| Compound | Case | Functional | Remark | Result |
|---|---|---|---|---|
| H/Si(001)-(2×1) (fully covered apart from the reacting sites) | band of the symmetric Si-H stretch of SiH3 bonded to Ge (one mode per cell) at the reacting site after the step Si2H6(g) → SiH3* + SiH3* (at the two atoms of one dimer (bare Si and bare Ge)), 2.4 nm² supercell | rev-vdW-DF2 | the product may have lower forms | harmonic wavenumber 2130 cm-1 |
| α-cristobalite SiO2(101) with 4.9 single silanols per nm² | band of the O-H stretch of hydrogen-bonded OH bonded to Si (one mode per cell) at the reacting site after the step O-HfCl3* + NH3 → O-HfCl2(NH2)* + HCl (earlier: HfCl4 binds at O-H and loses Cl as HCl), 1.6 nm² cell | r²SCAN+rVV10 | such values missed their lab check in r2SCAN+rVV10; the product may have lower forms | harmonic wavenumber 3100 cm-1; harmonic wavenumber with D in place of H 2266 cm-1 |